Relaxed structures from a DFT study of interstitial H near the interface of HfSiO4 on Si(001)

They can include metastable forms and reference structures, such as a clean host or a free molecule. Learned potentials proposed many of the starting structures, and made any amorphous part.

A periodic cell (H5Hf19O88Si123, net moment 1 μB), relaxed in r2SCAN:
235
Lattice="10.8885 0 0 0 10.8885 0 -1.2979 0.0441 32.6726" pbc="T T T"
O 3.751 6.962 0.07
O 9.201 1.393 0.175
Si 1.299 5.138 0.239
Si 4.824 5.761 0.418
Si 5.564 10.198 0.467
Si 8.046 2.457 0.644
Si 10.296 0.302 0.715
Si 2.565 7.935 0.677
Si 7.36 8.59 0.652
Si 2.245 2.633 0.803
H 9.896 4.86 1.015
Si 6.399 1.209 1.744
Si 3.71 4.142 1.819
Si 6.416 6.805 1.841
Si 3.783 9.513 1.89
Si 9.117 9.53 1.885
Si 9.133 4.015 1.993
Si 1.062 6.683 1.962
Si 0.955 1.302 2.151
Si 5.096 2.671 3.117
Si 7.766 5.438 3.226
Si 10.488 8.119 3.188
Si 7.791 0.007 3.27
Si 5.068 8.106 3.294
Si 2.412 10.813 3.308
Si 10.543 2.765 3.401
Si 2.435 5.415 3.355
Si 3.758 1.362 4.591
Si 6.436 4.022 4.562
Si 9.149 6.784 4.594
Si 1.007 9.439 4.596
Si 6.448 9.503 4.622
Si 9.152 1.355 4.658
Si 1.049 4.09 4.713
Si 3.754 6.781 4.705
Si 2.402 2.684 6.005
Si 7.804 2.722 5.988
Si 5.126 5.388 5.985
Si 10.529 5.456 5.989
Si 2.363 8.14 6.013
Si 7.817 8.145 5.978
Si 5.096 10.882 5.971
Si 10.554 10.853 5.951
Si 1.021 1.32 7.344
Si 6.459 1.347 7.337
Si 3.756 4.057 7.35
Si 9.182 4.077 7.349
Si 3.734 9.525 7.349
Si 9.194 9.507 7.321
Si 1.002 6.792 7.36
Si 6.475 6.768 7.354
Si -0.335 2.706 8.697
Si 5.122 2.712 8.7
Si 2.386 5.429 8.683
Si 7.84 5.429 8.732
Si 5.103 8.148 8.701
Si -0.342 8.165 8.7
Si 2.384 10.875 8.728
Si 7.833 10.869 8.672
Si 9.171 1.34 10.044
Si 3.775 1.364 10.056
Si 1.05 4.074 10.051
Si 6.466 4.062 10.085
Si 3.728 6.787 10.062
Si 9.204 6.814 10.07
Si 1.02 9.498 10.076
Si 6.491 9.512 10.056
Si 2.45 2.749 11.408
Si 7.811 2.675 11.436
Si 5.102 5.445 11.424
Si -0.3 5.456 11.396
Si 2.381 8.14 11.447
Si 7.844 8.16 11.442
Si -0.357 10.869 11.394
Si 5.141 10.895 11.405
Si 1.063 1.35 12.652
Si 9.205 4.085 12.687
Si 3.791 9.528 12.738
Si 3.793 4.097 12.842
Si 1.031 6.779 12.839
Si 6.457 6.801 12.785
Si 9.195 9.533 12.815
Si 6.451 1.33 12.861
Si -0.265 2.732 13.95
Si 2.406 10.905 14.022
Si 7.82 5.376 14.065
Si 2.437 5.455 14.219
Si -0.353 8.154 14.18
Si 5.137 8.221 14.156
Si 7.819 10.845 14.225
Si 5.124 2.727 14.255
Si 9.285 1.429 15.317
Si 1.026 4.018 15.431
Si 9.061 6.802 15.447
Si 1.119 9.544 15.422
Si 3.641 1.359 15.513
Si 6.571 4.055 15.6
Si 3.83 6.851 15.567
Si 6.496 9.472 15.693
Si -0.155 0.179 16.628
Si -0.518 5.291 16.602
Si 5.599 5.861 16.736
Si 8.335 2.958 16.815
Si 2.719 8.515 16.831
Si 4.881 10.776 16.827
Si 1.993 2.427 16.892
Si 7.301 7.528 16.902
O 9.338 4.195 17.268
O 0.881 1.259 17.382
O 3.831 9.631 17.534
O 0.311 6.171 17.686
H 9.959 10.328 17.654
O 5.358 0.803 18.107
O 8.191 2.04 18.126
H 5.226 5.511 18.127
O 2.064 8.2 18.298
O 2.371 2.97 18.37
O 7.625 7.532 18.512
Hf 0.584 7.158 19.325
O 3.162 0.641 19.628
Si 4.795 0.996 19.607
O 9.924 8.567 19.781
O -0.299 0.454 19.853
Hf 3.198 9.415 19.893
Hf 8.853 1.727 19.971
Hf 1.529 2.098 19.992
O 9.817 5.884 20.022
O 4.162 7.733 20.079
O 5.106 2.451 20.212
O -0.105 3.263 20.158
O 4.343 5.053 20.239
O 7.529 0.388 20.314
O 1.953 6.249 20.336
Hf 8.255 7.295 20.369
O 1.28 9.215 20.36
O 8.334 3.64 20.478
Si -0.218 9.845 20.521
O 5.219 10.54 20.478
Si 9.727 4.389 20.741
Si 3.527 6.374 20.734
Si 4.263 3.625 20.993
O 2.724 3.172 21.093
O 7.622 8.992 21.282
Si 6.638 10.364 21.449
O 7.066 6.235 21.662
O 1.414 0.951 21.896
O 9.356 1.668 22.119
O 3.19 9.755 22.057
O -0.609 9.912 22.085
O 9.99 4.736 22.312
O 3.646 6.58 22.314
O 9.322 7.365 22.359
O 4.943 3.89 22.475
O 5.761 9.247 22.612
Si 2.699 0.295 22.716
O 6.937 0.566 22.665
O 3.884 1.339 22.899
Si 8.043 1.665 23.134
Si 9.696 6.043 23.237
Hf 7.376 8.01 23.204
Hf -0.151 0.404 23.324
Hf 6.582 5.05 23.324
Hf 4.158 8.196 23.33
O 7.336 3.097 23.383
O 5.765 6.969 23.907
O 2.116 8.007 24.041
O 8.28 5.899 24.062
O 1.889 10.913 24.11
Hf 4.655 2.665 24.158
O 0.082 6.196 24.199
O 8.934 0.998 24.362
O 7.878 9.142 24.67
Si 1.387 6.824 24.9
O 5.73 1.297 25.027
O -0.192 10.027 24.962
O 5.669 4.389 25.155
O 2.508 5.682 25.208
O 4.019 9.254 25.154
O 3.088 3.115 25.265
Hf 1.785 9.448 25.733
Hf 8.904 10.321 25.803
Si 2.609 4.376 26.165
O 1.013 7.684 26.223
Si 5.968 1.109 26.589
Si 4.573 9.312 26.678
O 7.492 0.651 26.922
O -1.013 1.203 26.949
O 1.137 4.237 26.857
O 5.718 8.226 27.044
O 5.071 10.779 27.11
Hf 5.79 4.445 27.187
O 1.244 10.656 27.224
O 5.759 2.514 27.321
O 3.669 4.561 27.412
O 9.043 9.175 27.407
O 3.204 9.124 27.506
O 7.698 4.798 27.684
Si 0.253 0.811 27.821
O 1.179 2.051 28.394
O 5.231 6.189 28.593
Si 5.851 7.693 28.596
Hf 8.454 1.14 28.669
Hf 0.677 4.158 28.711
O 9.65 3.302 28.825
Si 8.742 4.7 28.916
O -0.826 5.72 28.912
Si 8.517 8.926 28.905
O 7.428 7.713 28.996
O 3.582 0.917 29.108
O -0.555 0.349 29.19
O 1.81 5.827 29.34
O 7.878 10.309 29.448
O 5.379 3.865 29.54
Si 2.329 1.751 29.601
O 4.962 8.618 29.562
Hf 3.414 9.838 29.64
Hf 3.765 5.058 29.657
O 7.306 2.146 29.836
O -1.05 8.557 29.828
O 1.655 8.859 29.822
O 2.43 3.368 29.905
Hf 0.421 7.143 30.112
O 7.842 4.659 30.281
Si 6.683 3.494 30.439
O 1.583 0.727 30.621
Hf 0.205 10.153 30.77
O -0.119 5.835 31.452
O 3.968 5.388 31.564
O 3.811 10.228 31.575
O 6.237 3.301 31.978
H 6.478 8.229 31.953
O 0.488 8.436 31.969
O -1.045 10.795 32.08
H 1.775 1.9 32.529
O -0.215 3.577 32.655

A periodic cell (H5Hf19O88Si123, net moment 1 μB), relaxed in r2SCAN:
235
Lattice="10.8885 0 0 0 10.8885 0 -1.2979 0.0441 32.6726" pbc="T T T"
O 1.221 3.941 0.073
O 9.213 1.432 0.161
Si 4.631 5.838 0.308
Si 5.611 10.319 0.429
Si 0.264 5.22 0.479
Si 7.435 8.774 0.52
Si 8.086 2.515 0.649
Si 10.345 0.369 0.683
Si 2.459 7.935 0.694
Si 2.291 2.882 0.758
Si 6.158 7.128 1.517
Si 6.463 1.273 1.782
Si 9.392 4.122 1.76
Si 3.833 9.512 1.809
Si 3.844 4.192 1.888
Si 9.186 9.572 1.873
Si 1.056 1.399 2.052
Si 1.087 6.73 2.091
H 7.116 6.033 2.241
Si 5.195 2.724 3.154
Si 10.548 8.181 3.238
Si 2.476 10.87 3.209
Si 7.855 0.034 3.273
Si 10.613 2.809 3.318
Si 8.14 5.269 3.34
Si 5.093 8.193 3.283
Si 2.508 5.434 3.393
Si 3.817 1.383 4.564
Si 9.233 1.407 4.619
Si 6.577 4.031 4.579
Si 1.097 9.521 4.575
Si 6.517 9.53 4.62
Si 1.097 4.096 4.701
Si 3.84 6.819 4.699
Si 9.261 6.829 4.653
Si 10.628 0.018 5.93
Si 5.162 0.024 5.96
Si 2.462 2.698 5.989
Si 7.894 2.725 6.01
Si 5.235 5.431 5.962
Si 10.627 5.484 6.017
Si 2.442 8.188 5.994
Si 7.867 8.166 5.987
Si 1.089 1.348 7.347
Si 6.533 1.355 7.341
Si 3.844 4.08 7.311
Si 9.271 9.537 7.299
Si 3.807 9.556 7.346
Si 9.258 4.104 7.357
Si 1.103 6.826 7.363
Si 6.543 6.795 7.371
Si -0.267 2.727 8.704
Si 5.19 2.732 8.685
Si 2.481 5.449 8.67
Si 7.908 5.447 8.739
Si -0.271 8.189 8.686
Si 5.165 8.174 8.707
Si 2.447 10.895 8.726
Si 7.903 10.875 8.671
Si 3.839 1.387 10.047
Si 9.232 1.356 10.043
Si 1.125 4.099 10.039
Si 6.526 4.079 10.083
Si 3.797 6.805 10.068
Si 9.271 6.838 10.064
Si 1.08 9.516 10.073
Si 6.558 9.528 10.06
Si 5.199 0.023 11.399
Si 7.864 2.686 11.434
Si 2.509 2.765 11.402
Si -0.236 5.473 11.386
Si 5.162 5.458 11.429
Si 2.434 8.152 11.446
Si 7.903 8.17 11.444
Si -0.302 10.88 11.394
Si 1.118 1.364 12.646
Si 9.262 4.101 12.677
Si 3.844 9.543 12.734
Si 3.844 4.108 12.843
Si 1.082 6.792 12.841
Si 6.513 6.814 12.789
Si 9.246 9.543 12.818
Si 6.501 1.341 12.862
Si -0.217 2.74 13.942
Si 2.453 0.026 14.019
Si 7.87 5.383 14.062
Si 2.48 5.461 14.22
Si -0.309 8.159 14.183
Si 5.18 8.231 14.157
Si 7.861 10.85 14.226
Si 5.164 2.731 14.256
Si 9.33 1.435 15.308
Si 1.064 4.023 15.432
Si 1.163 9.553 15.418
Si 3.676 1.366 15.521
Si 9.1 6.808 15.451
Si 6.614 4.06 15.591
Si 3.866 6.857 15.566
Si 6.531 9.483 15.7
Si -0.118 0.182 16.624
Si -0.489 5.286 16.601
Si 5.634 5.861 16.729
Si 8.366 2.953 16.806
Si 2.743 8.512 16.839
Si 4.903 10.775 16.839
Si 2.021 2.433 16.902
Si 7.328 7.532 16.898
O 9.372 4.185 17.267
O 0.907 1.262 17.395
O 3.856 9.624 17.541
H 9.99 10.319 17.636
O 0.334 6.163 17.69
O 5.356 0.807 18.124
O 8.202 2.024 18.107
H 5.263 5.507 18.121
O 2.071 8.197 18.299
O 2.379 2.977 18.384
O 7.625 7.529 18.513
Hf 0.572 7.159 19.326
O 3.138 0.631 19.624
Si 4.77 0.988 19.616
O -0.329 0.442 19.846
O 9.899 8.554 19.781
Hf 3.184 9.405 19.905
Hf 8.823 1.711 19.967
Hf 1.501 2.084 19.983
O 9.799 5.876 20.015
O 4.144 7.722 20.104
O 5.076 2.437 20.237
O -0.129 3.251 20.153
O 7.493 0.375 20.31
O 4.314 5.036 20.256
O 1.93 6.246 20.345
Hf 8.23 7.281 20.377
O 1.256 9.208 20.35
O 8.308 3.628 20.451
Si -0.245 9.834 20.517
O 5.184 10.525 20.483
Si 9.699 4.378 20.725
Si 3.503 6.36 20.749
Si 4.223 3.608 21.011
O 2.684 3.155 21.101
O 7.581 8.978 21.284
Si 6.604 10.352 21.452
O 7.027 6.215 21.663
O 1.369 0.936 21.892
O 9.317 1.651 22.115
O 3.152 9.748 22.063
O -0.644 9.894 22.078
O 9.939 4.719 22.302
O 3.613 6.557 22.33
O 9.279 7.35 22.357
O 4.887 3.87 22.502
O 5.718 9.235 22.619
Si 2.647 0.283 22.723
O 6.894 0.563 22.66
O 3.821 1.335 22.925
Si 8.002 1.659 23.13
Si 9.644 6.022 23.23
Hf 7.328 7.993 23.207
Hf -0.203 0.385 23.323
Hf 6.537 5.03 23.329
Hf 4.114 8.182 23.338
O 7.326 3.106 23.369
O 5.721 6.956 23.914
O 2.056 7.988 24.017
O 8.232 5.889 24.063
O 1.831 10.893 24.111
Hf 4.556 2.672 24.194
O 0.028 6.168 24.19
O 8.884 0.982 24.359
O 7.819 9.131 24.67
Si 1.331 6.807 24.878
O 5.681 1.317 25.018
O -0.255 10.006 24.96
O 5.608 4.376 25.167
O 2.437 5.655 25.197
O 3.944 9.196 25.179
O 2.99 3.099 25.319
Hf 1.719 9.421 25.73
Hf 8.843 10.306 25.809
Si 2.511 4.379 26.192
O 0.957 7.66 26.205
Si 5.896 1.099 26.582
Si 4.503 9.278 26.704
O 7.417 0.644 26.935
O 9.801 1.173 26.941
O 1.053 4.279 26.917
O 5.652 8.202 27.082
O 5.005 10.757 27.069
Hf 5.714 4.428 27.204
O 1.17 10.611 27.226
O 5.643 2.499 27.314
O 3.579 4.597 27.426
O 8.972 9.147 27.408
O 3.14 9.096 27.544
O 7.62 4.736 27.74
Si 0.179 0.777 27.808
O 1.107 2.016 28.371
O 5.17 6.153 28.615
Si 5.788 7.66 28.631
Hf 8.378 1.095 28.689
Hf 0.574 4.102 28.765
O 9.544 3.209 28.88
Si 8.476 8.871 28.913
O 3.513 0.846 29.044
Si 8.635 4.609 28.997
O 7.37 7.672 29.015
O -0.931 5.611 29.089
O -0.618 0.31 29.174
O 7.843 10.251 29.473
Si 2.283 1.697 29.555
O 5.24 3.817 29.553
Hf 3.652 5.042 29.639
O 1.604 5.721 29.605
O 4.887 8.567 29.604
Hf 3.329 9.785 29.675
O 7.154 2.068 29.815
O -1.076 8.489 29.82
O 2.381 3.31 29.868
O 1.615 8.766 30.006
O 7.709 4.554 30.337
Si 6.533 3.406 30.443
Hf 0.202 7.013 30.463
O 1.549 0.676 30.588
Hf 0.156 10.115 30.735
O 3.9 5.416 31.529
O 3.836 10.333 31.552
O -0.976 6.1 31.753
H 6.554 8.448 31.816
O 6.106 3.222 31.986
O -1.07 10.879 32.009
O 0.257 8.508 32.105
H 1.704 2.224 32.342
O 1.991 6.778 32.526

A periodic cell (H5Hf19O88Si123, charge -1), relaxed in r2SCAN:
235
Lattice="10.8885 0 0 0 10.8885 0 -1.2979 0.0441 32.6726" pbc="T T T"
O 9.141 1.344 0.137
O 3.594 6.818 0.118
Si 0.59 5.015 0.379
O 9.898 4.567 0.485
Si 4.799 5.746 0.456
Si 5.55 10.149 0.479
Si 7.962 2.374 0.642
Si 10.289 0.31 0.696
Si 2.007 3.144 0.716
Si 2.479 7.878 0.728
Si 7.409 8.618 0.664
H 10.486 7.364 0.79
Si 6.341 1.162 1.763
Si 9.123 3.991 1.85
Si 0.742 6.837 1.801
Si 6.412 6.851 1.822
Si 3.743 4.167 1.9
Si 3.755 9.479 1.875
Si 9.155 9.541 1.924
Si 0.977 1.468 1.987
Si 5.102 2.689 3.125
Si 7.831 5.487 3.138
Si 2.4 0.025 3.195
Si 7.798 0.029 3.274
Si 10.541 2.817 3.349
Si 2.397 5.565 3.293
Si 5.072 8.133 3.305
Si 10.512 8.201 3.319
Si 6.485 4.076 4.51
Si 3.743 1.391 4.572
Si 9.166 1.407 4.633
Si 1.075 4.159 4.644
Si 9.141 6.82 4.612
Si 6.452 9.532 4.626
Si 1.052 9.557 4.607
Si 3.761 6.802 4.701
Si 5.093 0.029 5.957
Si 10.566 0.036 5.954
Si 2.389 2.739 5.966
Si 7.823 2.772 5.966
Si 5.166 5.436 5.961
Si 10.546 5.485 5.965
Si 2.401 8.207 5.995
Si 7.805 8.17 5.993
Si 1.036 1.379 7.343
Si 6.471 1.39 7.309
Si 3.778 4.091 7.308
Si 9.202 4.117 7.34
Si 1.018 6.844 7.321
Si 9.209 9.545 7.302
Si 6.485 6.794 7.374
Si 3.758 9.561 7.357
Si 2.406 5.471 8.646
Si 2.394 0.025 8.719
Si 7.843 0.017 8.652
Si -0.324 2.746 8.699
Si 5.132 2.748 8.678
Si 7.864 5.462 8.735
Si -0.327 8.2 8.682
Si 5.117 8.18 8.711
Si 3.791 1.398 10.043
Si 9.181 1.37 10.036
Si 1.071 4.118 10.033
Si 6.511 9.546 10.049
Si 6.479 4.091 10.073
Si 3.735 6.814 10.056
Si 9.227 6.847 10.066
Si 1.032 9.529 10.066
Si 5.154 0.035 11.396
Si 7.819 2.7 11.43
Si 2.463 2.782 11.393
Si -0.28 5.488 11.39
Si 5.112 5.47 11.415
Si 2.389 8.167 11.443
Si 7.861 8.189 11.436
Si -0.348 10.894 11.386
Si 1.076 1.377 12.639
Si 9.22 4.111 12.676
Si 3.804 9.553 12.73
Si 3.805 4.119 12.838
Si 1.044 6.804 12.84
Si 6.47 6.825 12.775
Si 9.208 9.556 12.814
Si 6.462 1.352 12.858
Si -0.253 2.753 13.941
Si 2.416 0.039 14.014
Si 7.83 5.397 14.057
Si 2.447 5.473 14.216
Si -0.344 8.174 14.181
Si 5.148 8.242 14.15
Si 7.828 10.863 14.223
Si 5.13 2.745 14.254
Si 9.299 1.446 15.31
Si 1.037 4.03 15.431
Si 9.07 6.817 15.446
Si 1.132 9.563 15.42
Si 3.649 1.373 15.516
Si 6.584 4.069 15.595
Si 3.841 6.866 15.56
Si 6.506 9.487 15.695
Si -0.146 0.195 16.625
Si -0.514 5.297 16.595
Si 5.607 5.874 16.73
Si 8.344 2.964 16.813
Si 2.725 8.522 16.829
Si 4.886 10.782 16.83
Si 2.001 2.439 16.899
Si 7.309 7.538 16.904
O 9.344 4.203 17.27
O 0.882 1.275 17.395
O 3.838 9.634 17.541
H 9.963 10.339 17.644
O 0.313 6.175 17.684
O 5.358 0.806 18.116
O 8.202 2.039 18.123
H 5.232 5.523 18.121
O 2.07 8.196 18.297
O 2.38 2.97 18.382
O 7.626 7.527 18.518
Hf 0.586 7.15 19.324
O 3.159 0.627 19.633
Si 4.791 0.982 19.616
O 9.922 8.549 19.784
O -0.302 0.436 19.854
Hf 3.201 9.397 19.893
Hf 8.849 1.708 19.97
Hf 1.525 2.08 19.991
O 9.817 5.868 20.021
O 4.162 7.713 20.083
O 5.101 2.429 20.236
O -0.109 3.245 20.157
O 7.523 0.368 20.31
O 4.343 5.027 20.254
O 1.955 6.231 20.329
Hf 8.249 7.273 20.376
O 1.279 9.198 20.36
O 8.329 3.622 20.471
Si -0.22 9.827 20.524
O 5.215 10.519 20.477
Si 9.721 4.372 20.736
Si 3.527 6.351 20.736
Si 4.255 3.602 21.016
O 2.713 3.152 21.102
O 7.619 8.973 21.284
Si 6.635 10.343 21.45
O 7.059 6.211 21.665
O 1.407 0.93 21.898
O 9.349 1.644 22.118
O 3.187 9.737 22.056
O -0.614 9.888 22.085
O 9.975 4.713 22.309
O 3.64 6.555 22.315
O 9.312 7.343 22.361
O 4.926 3.863 22.501
O 5.755 9.225 22.61
Si 2.69 0.275 22.721
O 6.933 0.547 22.663
O 3.87 1.323 22.913
Si 8.04 1.643 23.138
Si 9.681 6.018 23.236
Hf 7.367 7.988 23.21
Hf -0.158 0.374 23.334
Hf 6.566 5.021 23.344
Hf 4.15 8.175 23.33
O 7.341 3.078 23.386
O 5.755 6.947 23.91
O 2.115 7.965 24.039
O 8.268 5.879 24.065
O 1.878 10.879 24.108
Hf 4.634 2.639 24.198
O 0.069 6.167 24.19
O 8.929 0.974 24.366
O 7.866 9.124 24.671
Si 1.372 6.79 24.899
O 5.713 1.25 25.032
O -0.207 9.996 24.961
O 5.654 4.355 25.165
O 2.468 5.632 25.218
O 4.018 9.217 25.151
O 3.059 3.079 25.295
Hf 1.785 9.408 25.739
Hf 8.897 10.293 25.82
Si 2.572 4.34 26.197
O 0.987 7.656 26.212
Si 5.945 1.06 26.6
Si 4.563 9.249 26.684
O 7.478 0.634 26.94
O 1.108 4.194 26.901
O -1.022 1.148 26.967
O 5.701 8.153 27.038
O 5.073 10.711 27.118
Hf 5.757 4.393 27.223
O 1.262 10.65 27.192
O 5.672 2.461 27.311
O 3.636 4.551 27.427
O 9.036 9.133 27.409
O 3.185 9.058 27.493
O 7.681 4.695 27.694
Si 0.251 0.758 27.835
O 1.151 1.995 28.447
O 5.23 6.122 28.606
Si 5.85 7.625 28.594
Hf 8.45 1.066 28.7
Hf 0.652 4.093 28.762
O 9.622 3.203 28.874
Si 8.706 4.6 28.947
Si 8.529 8.849 28.913
O -0.867 5.619 28.973
O 7.43 7.641 28.973
O 3.524 0.825 29.125
O -0.545 0.249 29.186
O 1.749 5.751 29.449
O 5.328 3.801 29.532
O 7.881 10.228 29.46
O 4.96 8.545 29.557
Si 2.306 1.686 29.656
Hf 3.734 5.021 29.699
Hf 3.398 9.747 29.667
O 7.242 2.064 29.811
O -1.052 8.459 29.838
O 2.446 3.311 29.907
O 1.649 8.793 29.856
O 7.779 4.563 30.286
Hf 0.338 7.007 30.299
Si 6.62 3.404 30.443
O 1.551 0.714 30.716
Hf 0.209 10.088 30.791
O 3.954 5.394 31.587
O -0.294 5.658 31.574
O 3.812 10.168 31.577
O 6.135 3.192 31.961
H 6.521 8.278 31.958
O 0.462 8.372 31.971
H 1.164 2.691 32.066
O -1.086 10.745 32.055

A periodic cell (H5Hf19O88Si123, charge -1), relaxed in r2SCAN:
235
Lattice="10.8885 0 0 0 10.8885 0 -1.2979 0.0441 32.6726" pbc="T T T"
O 3.685 6.931 0.063
O 9.215 1.487 0.16
Si 4.855 5.824 0.442
Si 5.642 10.281 0.483
Si 2.428 2.863 0.594
Si 10.323 0.415 0.705
Si 8.111 2.602 0.688
Si 2.595 8.002 0.694
Si 7.423 8.669 0.666
O 0.714 5.723 0.92
Si 6.468 1.3 1.735
Si 6.458 6.882 1.838
Si 3.829 9.614 1.845
Si 3.796 4.224 1.892
Si 9.253 4.227 1.859
Si 9.176 9.618 1.899
Si 1.016 1.564 1.975
Si 1.178 6.809 2.061
Si 5.143 2.727 3.134
Si 2.401 0.08 3.185
Si 7.806 5.439 3.17
Si 10.514 8.163 3.199
Si 7.821 0.074 3.278
Si 10.489 2.881 3.299
Si 5.077 8.177 3.271
Si 2.479 5.466 3.425
Si 1.036 9.549 4.536
Si 3.758 1.422 4.563
Si 9.212 1.429 4.623
Si 6.462 4.115 4.557
Si 9.133 6.825 4.567
Si 6.462 9.563 4.609
Si 1.025 4.117 4.68
Si 3.794 6.861 4.728
Si 10.563 0.014 5.932
Si 5.1 0.052 5.947
Si 7.834 2.784 5.95
Si 2.392 2.735 5.984
Si 5.137 5.444 6.003
Si 10.533 5.513 5.962
Si 2.377 8.236 5.98
Si 7.819 8.186 5.965
Si 1.028 1.362 7.332
Si 6.477 1.411 7.301
Si 3.745 4.111 7.338
Si 9.194 4.132 7.333
Si 1.008 6.862 7.322
Si 3.748 9.587 7.342
Si 9.204 9.55 7.301
Si 6.486 6.819 7.359
Si 7.837 0.029 8.646
Si 2.389 0.035 8.722
Si -0.331 2.751 8.682
Si 5.127 2.762 8.675
Si 2.377 5.488 8.664
Si 7.851 5.474 8.727
Si -0.339 8.208 8.686
Si 5.107 8.197 8.695
Si 3.784 1.412 10.043
Si 9.172 1.383 10.03
Si 1.048 4.124 10.035
Si 3.727 6.832 10.05
Si 6.498 9.562 10.042
Si 6.469 4.105 10.072
Si 9.213 6.855 10.064
Si 1.023 9.539 10.064
Si -0.359 0.018 11.382
Si 5.143 0.047 11.396
Si 7.808 2.712 11.427
Si 2.45 2.794 11.391
Si -0.303 5.49 11.393
Si 5.098 5.483 11.413
Si 2.378 8.178 11.44
Si 7.846 8.2 11.431
Si 1.064 1.388 12.639
Si 9.202 4.119 12.684
Si 3.79 9.565 12.73
Si 3.79 4.131 12.836
Si 1.028 6.812 12.835
Si 6.456 6.837 12.774
Si 9.194 9.568 12.809
Si 6.449 1.365 12.857
Si -0.267 2.76 13.944
Si 2.401 0.05 14.015
Si 7.811 5.407 14.06
Si 5.132 8.253 14.149
Si 2.43 5.483 14.215
Si -0.359 8.184 14.177
Si 7.814 10.874 14.222
Si 5.115 2.756 14.252
Si 9.284 1.454 15.313
Si 1.022 4.04 15.433
Si 9.053 6.829 15.445
Si 1.116 9.573 15.419
Si 3.633 1.383 15.517
Si 6.565 4.08 15.597
Si 3.824 6.877 15.558
Si 6.49 9.498 15.694
Si -0.161 0.202 16.628
Si -0.532 5.307 16.594
Si 5.589 5.886 16.731
Si 8.327 2.974 16.813
Si 2.707 8.53 16.83
Si 4.868 10.792 16.832
Si 1.985 2.449 16.901
Si 7.291 7.549 16.902
O 9.327 4.213 17.269
O 0.868 1.282 17.401
O 3.82 9.643 17.543
H 9.949 10.346 17.648
O 0.294 6.185 17.685
O 5.338 0.813 18.121
O 8.183 2.052 18.125
H 5.212 5.539 18.123
O 2.052 8.205 18.298
O 2.36 2.98 18.386
O 7.606 7.539 18.518
Hf 0.564 7.162 19.324
O 3.136 0.634 19.635
Si 4.769 0.991 19.618
O 9.898 8.561 19.785
O -0.324 0.447 19.856
Hf 3.179 9.405 19.893
Hf 8.826 1.72 19.973
Hf 1.5 2.086 19.988
O 9.795 5.879 20.023
O 4.139 7.722 20.091
O 5.076 2.44 20.237
O -0.131 3.256 20.16
O 7.5 0.381 20.316
O 4.315 5.036 20.261
O 1.928 6.243 20.334
Hf 8.225 7.285 20.375
O 1.257 9.21 20.359
O 8.309 3.633 20.478
Si -0.242 9.838 20.525
O 5.192 10.53 20.484
Si 9.702 4.384 20.739
Si 3.5 6.362 20.743
Si 4.225 3.609 21.017
O 2.685 3.158 21.104
O 7.59 8.983 21.287
Si 6.612 10.356 21.456
O 7.033 6.218 21.662
O 1.382 0.935 21.902
O 9.333 1.651 22.12
O 3.161 9.743 22.062
O -0.636 9.896 22.087
O 9.959 4.729 22.312
O 3.61 6.566 22.323
O 9.285 7.355 22.36
O 4.896 3.867 22.504
O 5.73 9.239 22.621
Si 2.666 0.28 22.724
O 6.914 0.559 22.669
O 3.84 1.334 22.913
Si 8.023 1.656 23.139
Si 9.653 6.032 23.238
Hf 7.34 7.996 23.212
Hf -0.179 0.382 23.335
Hf 6.545 5.025 23.332
Hf 4.125 8.184 23.339
O 7.338 3.098 23.379
O 5.729 6.954 23.909
O 8.238 5.892 24.062
O 2.089 7.972 24.056
O 1.86 10.888 24.117
Hf 4.577 2.659 24.203
O 0.029 6.191 24.207
O 8.91 0.984 24.368
O 7.847 9.129 24.674
Si 1.338 6.802 24.914
O 5.679 1.28 25.023
O -0.224 10.006 24.965
O 5.617 4.365 25.152
O 2.416 5.629 25.231
O 3.992 9.216 25.169
O 3.012 3.084 25.323
Hf 1.764 9.419 25.754
Hf 8.879 10.301 25.819
Si 2.537 4.352 26.226
O 0.966 7.668 26.232
Si 5.931 1.078 26.585
Si 4.541 9.264 26.701
O 7.46 0.641 26.926
O -1.045 1.155 26.975
O 1.096 4.209 26.975
O 5.675 8.163 27.059
O 5.06 10.73 27.104
Hf 5.748 4.417 27.197
O 1.211 10.622 27.231
O 5.694 2.485 27.302
O 3.635 4.581 27.42
O 9.019 9.141 27.411
O 3.168 9.086 27.518
O 7.693 4.762 27.593
Si 0.215 0.756 27.855
O 1.128 1.99 28.452
O 5.237 6.118 28.624
Si 5.833 7.631 28.612
Hf 8.412 1.086 28.698
O 9.572 3.241 28.841
Hf 0.628 4.068 28.833
Si 8.664 4.642 28.884
Si 8.502 8.872 28.912
O -0.886 5.646 29.041
O 7.416 7.656 28.984
O 3.535 0.839 29.101
O -0.591 0.276 29.212
O 1.738 5.751 29.444
O 5.264 3.758 29.524
O 7.839 10.245 29.45
Si 2.31 1.684 29.637
O 4.939 8.546 29.577
Hf 3.731 5.02 29.699
Hf 3.405 9.782 29.71
O 7.225 2.081 29.83
O -1.075 8.493 29.843
O 2.443 3.304 29.899
O 1.663 8.794 29.928
O 7.656 4.63 30.154
Hf 0.374 7.062 30.196
Si 6.576 3.424 30.428
O 1.56 0.675 30.668
Hf 0.175 10.096 30.804
O 3.971 5.407 31.581
O 3.878 10.257 31.582
H 9.04 4.704 31.824
O 6.176 3.295 31.972
O 0.417 3.778 32.039
H 6.529 8.313 31.961
O 0.383 8.361 32.011
Si -0.485 5.2 32.067
O -1.087 10.796 32.06
H 2.092 1.964 32.638
